Simulation summary

the reaction CH3C(O)2CHC(CH2)O* + O* → CH3C(O)2CHC(CH)O* + OH* on Mo(110) by RPBE//rev-vdW-DF2 -> barrier height from the separately adsorbed reactants 1.61 eV
formation of RuCl₃* and SiH₃Cl* from RuCl₄* and SiH₃* on the Ru/Si-terminated (110) facet of CsCl-structured RuSi by RPBE//rev-vdW-DF2 (remark: the saddle is only one stage's, and another may be higher; DFT didn't follow the whole path) -> barrier height from the separately adsorbed reactants 0.40 eV
reaction Ru(chd)* + O* → Ru* + cyclo[CH(O)CH2CH2CHCHCH]* on Ru(10-11), chd: 1,3-cyclohexadiene by rev-vdW-DF2 (remark: this method missed its lab check; the saddle is only one stage's, and another may be higher; DFT didn't follow the whole path) -> barrier height from the separately adsorbed reactants 1.94 eV
reaction Ni(tmeda)Cl2* + SiCl3* → Ni(tmeda)Cl* + SiCl4* on Ni-terminated δ-Ni2Si(100) (axes b < a < c), tmeda: tetramethylethylenediamine by r2SCAN+rVV10//rev-vdW-DF2 (remark: the same calculation in rev-vdW-DF2 missed its lab check; only an estimate, as no saddle converged; further bonds break past the saddle) -> barrier height from the separately adsorbed reactants 0.55 eV
the reaction TaNF3* + H* → TaNF2* + HF* on N-terminated ε-TaN(10-11) by r2SCAN+rVV10//rev-vdW-DF2 (remark: the same calculation in rev-vdW-DF2 missed its lab check; freeing the products takes more than this barrier; probably too high; only an estimate, as no saddle converged; a reactant or product has no intact minimum) -> barrier height from the separately adsorbed reactants 2.66 eV
the reaction SiI* + H* → HI* + Si* on Si-terminated tetragonal WSi2(112) by RPBE//rev-vdW-DF2 (remark: only an estimate, as no saddle converged) -> barrier height from the separately adsorbed reactants 1.50 eV
reaction Rh(Me-amd)(CO)2* + H* → Rh(CO)2* + HMe-amd* on Al/Rh-terminated RhAl(110), HMe-amd: N,N'-dimethylacetamidine, Me-amd: N,N'-dimethylacetamidinate by r2SCAN+rVV10//rev-vdW-DF2 (remark: the same calculation in rev-vdW-DF2 missed its lab check; the saddle is only one stage's, and another may be higher; DFT didn't follow the whole path) -> barrier height from the separately adsorbed reactants 1.29 eV
the reaction Si2H6* + F* → SiH3SiH2* + HF* on Si-terminated TaSi2(10-12) by RPBE//rev-vdW-DF2 (remark: an adsorbate has partly split; a lower path, on which other bonds change too, may exist; a much lower path may exist) -> barrier height from the separately adsorbed reactants 2.23 eV
reaction H2* + Cl* → HCl* + H* on Si-terminated hexagonal MoSi2(10-11) by optB88-vdW//rev-vdW-DF2 (remark: the same calculation in rev-vdW-DF2 missed its lab check; the surface itself rearranges) -> barrier height from the separately adsorbed reactants 1.22 eV
reaction Ni(Cp)* + O* → Ni* + cyclo[CH(O)CHCHCHCH]* on Ni(111) by optB88-vdW//rev-vdW-DF2 (remark: the same calculation in rev-vdW-DF2 missed its lab check; the path may rise further; only an estimate, as no saddle converged) -> barrier height from the separately adsorbed reactants 1.60 eV
H abstraction from CH₃CH₂OH* by Me-amd* yielding CH₃CH₂O* and HMe-amd* on the (111) surface of iridium, HMe-amd: N,N'-dimethylacetamidine, Me-amd: N,N'-dimethylacetamidinate by r2SCAN+rVV10//rev-vdW-DF2 (remark: the same calculation in rev-vdW-DF2 missed its lab check) -> barrier height from the separately adsorbed reactants 0.33 eV
the reaction Rh(acac)(cod)* + O* → Rh(cyclo[CH2CH2CHCHCH2CHCHCH])(acac)* + OH* on Rh(211), acac: acetylacetonate, cod: 1,5-cyclooctadiene by optB88-vdW//rev-vdW-DF2 (remark: the same calculation in rev-vdW-DF2 missed its lab check; further bonds break past the saddle) -> barrier height from the separately adsorbed reactants 1.41 eV
reaction Al(CH3CH(CH2)CH3)2* + ScCp2Cl* → Al(CH3CH(CH2)CH3)2Cl* + ScCp2* on Al/Sc-terminated Al3Sc(111) by r2SCAN+rVV10//rev-vdW-DF2 (remark: the same calculation in rev-vdW-DF2 missed its lab check) -> barrier height from the separately adsorbed reactants 0.56 eV
the reaction MoNI* + H* → MoN* + HI* on Mo/N-terminated β-Mo2N(001) by optB88-vdW//rev-vdW-DF2 (remark: the same calculation in rev-vdW-DF2 missed its lab check; only an estimate, as no saddle converged) -> barrier height from the separately adsorbed reactants 2.52 eV
the reaction Ti(N(CH3)2)N* + H* → TiN* + HN(CH3)2* on N/Ti-terminated TiN(100) by RPBE//rev-vdW-DF2 (remark: the saddle is only one stage's, and another may be higher; DFT didn't follow the whole path) -> barrier height from the separately adsorbed reactants 0.98 eV
reaction of Ti(CH₃)₂* with H* to form Ti(CH₃)* and CH₄* on Si-terminated C49-TiSi₂(021) (cell with a < c < b) by r2SCAN+rVV10//rev-vdW-DF2 (remark: the same calculation in rev-vdW-DF2 missed its lab check; a bond is so stretched that an adsorbate may be little more than its pieces; the barrier may be far too high, as the path may not begin at the reactant's lowest pose; the path may not begin at the reactant's pose) -> barrier height from the separately adsorbed reactants 1.25 eV
ALD surface step TiCl₄* + H* → TiCl₃* + HCl* on the Al-terminated γ-TiAl(110) slab by r2SCAN+rVV10//rev-vdW-DF2 (remark: the same calculation in rev-vdW-DF2 missed its lab check; the energy of spin polarization is rev-vdW-DF2's; the slab's lower magnetic state isn't used) -> barrier height from the separately adsorbed reactants 2.45 eV
reaction NbCp(CO)4* + H* → Nb(CO)4* + CpH* on Si-terminated NbSi2(10-12) by RPBE//rev-vdW-DF2 (remark: the saddle is only one stage's, and another may be higher; the barrier may be far too high, as the path may not begin at the reactant's lowest pose; DFT didn't follow the whole path) -> barrier height from the separately adsorbed reactants 1.72 eV
the reaction AlH3Cl* + Cu* → AlH2Cl* + CuH* on Cu(111) by r2SCAN+rVV10//rev-vdW-DF2 (remark: the same calculation in rev-vdW-DF2 missed its lab check; the saddle is only one stage's, and another may be higher; DFT didn't follow the whole path) -> barrier height from the separately adsorbed reactants 0.19 eV
the reaction Ir(CO)3* + AlH3Cl* → IrH(CO)3* + AlH2Cl* on Al/Ir-terminated IrAl(110) by optB88-vdW//rev-vdW-DF2 (remark: the same calculation in rev-vdW-DF2 missed its lab check; a bond is so stretched that an adsorbate may be little more than its pieces) -> barrier height from the separately adsorbed reactants 0.83 eV
reaction Co(iPr-amd)* + H* → Co* + HiPr-amd* on Al/Co-terminated CoAl(110), HiPr-amd: N,N'-diisopropylacetamidine, iPr-amd: N,N'-diisopropylacetamidinate by optB88-vdW//rev-vdW-DF2 (remark: the same calculation in rev-vdW-DF2 missed its lab check; the program warned about an electronic state; the saddle is only one stage's, and another may be higher; DFT didn't follow the whole path) -> barrier height from the separately adsorbed reactants 1.51 eV